Crystal  System  Functional  Remark  Distance from Cl to the nearest surface Mo atom [Å]  Longest adsorbate–surface Cl–Mo bond [Å]  Height above the topmost non-hydrogen atom of the adsorbate-free surface [Å]
adsorbate-free Mo(110)  Cl atom (bonded to 3 Mo of the surface; one of 4 alike) of reacted Si2Cl6 (split into 2 × ClSi (on Mo) and 4 × Cl (on Mo)), surface coverage 0.89 nm⁻²  r²SCAN+rVV10  other products may be lower  2.42  2.62  2.0